- Sc2AlN3 (C2/m): GGA-PBEsol formation energy -1.74 eV atom⁻¹